Simulation summary

r²SCAN predicts that Zn2BaSi2O7 [Cmcm] has an electric field gradient Vzz at Ba of 15.4 ×10²¹ V/m², a quadrupole asymmetry parameter for barium of 0.27, an absolute value of the nuclear quadrupole coupling constant of barium of 87.7 MHz, a highest ν_NQR(Ba) of 44.4 MHz, an electric field gradient Vzz at Zn of 1.17 ×10²¹ V/m² and a quadrupole asymmetry parameter for zinc of 0.84.